Computed values

r²SCAN run on Pt diffusion along the Σ5 (210)[001] symmetric tilt grain boundary in fcc Cu (remark: this method missed its lab check) finished: ΔE_sub of Pt relative to the most stable Pt state there = 0.00 eV, relative energy of the substitutional Pt–vacancy pair on Cu sites, referenced to the most stable Pt state there = 0.48 eV, ΔE of the Pt interstitial or interstitialcy vs. the most stable Pt configuration there = 0.29 eV